First-principles data

## m-ZrO2, Pb replacing Zr (Pb_Zr), charge +1, spin 1/2, about C1 symmetry, nucleus: Zr with 7 O at 2.06 to 2.28 Å, 2.13 Å from the atom with the most spin
HSE results
remark: the isotropic part is numerically unsure by about 3 MHz; the isotropic part lacks core polarization
A(⁹¹Zr) principal value (smallest in magnitude): 8.25 MHz
zirconium-91 principal hyperfine coupling (intermediate in magnitude): 8.76 MHz
A(⁹¹Zr) principal value (largest in magnitude): 9.81 MHz